Simulation summary

[r2SCAN+rVV10] La4Se3 (R-3m): volume = 31.1 A^3/atom
[HSE06+BSE] ScCsTe₂O₈ (#164), in the unit cell of ScCsSe₂O₈: exciton binding energy (lowest direct state) = 1.809 eV, energy of the lowest optically active exciton = 3.056 eV, real part of the complex refractive index at 589 nm with excitonic effects = 1.829